First-principles data

With TASK, we obtain for an O vacancy near the interface of monoclinic-phase HfO$_2$(001) on an amorphous SiO$_2$ layer (3.4 Å deep in the a-SiO$_2$ layer measured from interface 1, bonded to 2 Si) (remark: one site in one model; the same calculation in HSE06 missed its lab check) an E$_t$ − E$_V$ (+2/0, m-HfO$_2$) of 1.57 eV.